DFT results

| Crystal | Space group | Case | Theory | Remark | Result | measured |
|---|---|---|---|---|---|---|
| ScInN2 | Cmmm | - | DFT (r2SCAN) | - | mean electron effective mass 0.20 electron masses | - |
| cubic calcium titanium oxide | No. 221 | - | DFT (PBEsol) | - | theoretical smallest direct gap 2.292 eV | CaTiO3 (orthorhombic perovskite, Pnma): smallest direct gap = 3.5 eV (Gamma-Gamma, approximate) |
| rhombohedral Ti3VWC5 | No. 160 | +1.5% shear, axes [0001] and [1-100] | PET-OMAD-S (machine-learned potential) | - | energy relative to the unstrained cell 1.244 meV/atom; shear stress 2.796 GPa | - |
| tetragonal Mg3CrO4F | No. 140 | - | PBE+U | - | volume 10.5 Å³ per atom | - |
| trigonal MgCdZn4O6 | No. 156 | - | B3LYP | - | theoretical smallest direct gap 2.121 eV | - |
| hexagonal Cs2ZrPCl | No. 187 | - | PET-OMat-S (machine-learned potential) | - | lowest optical phonon at the zone centre (negative if imaginary) 27.92 cm⁻¹ | - |
| MgZnSe2 | R-3m | - | WC | doubtful: the gap is so narrow that the bands may be inverted | mean electron effective mass 0.21 electron masses | - |
| monoclinic LaLuTa2O8 | No. 5 | - | DFT (PBE) | doubtful | mean electron effective mass 1.54 electron masses | - |